DFT results

At the r2SCAN level, LiCa4B3N6 (Im-3m) shows a cell parameter a of 7.096 Å. Experiment gives it a = 7.105 Å (cubic).
According to r2SCAN, Ti4Mo3Al9 (P4/mmm) has a cell parameter a of 5.526 Å and a lattice constant c of 8.113 Å.